{"formula": "(10-10)-oriented AlN whose outermost Al atoms each carry one NH2 and whose outermost N atoms each carry one H", "case": "surface N atom (bonded to 2 H and Al, and to Ti of the adsorbate; 0.1 Å above the adsorbate-free surface's top heavy atom) beside the adsorbed product of the step N-H* + TiCl4 → N-TiCl3* + HCl, coverage 1.08 per nm²", "xc": "r2SCAN on r2SCAN+rVV10 geometries", "remark": "the product may have lower forms", "ground-state QTAIM charge of N [e]": -1.58, "final-state Bader charge of N, including the core-hole charge [e]": -1.39}
{"formula": "hexagonal gallium nitride", "case": "Li_Ga–Vac_N complex, charge -1, atom: N with 3 Ga at 1.88 to 1.90 Å and 1 Li at 1.95 Å, 2.0 Å from the defect", "xc": "r²SCAN", "remark": "the vacancy's electrons may be shared out unevenly", "N Bader charge q (ground state) [e]": -1.67, "Bader charge difference Δq of N (defective minus pristine crystal) [e]": -0.06}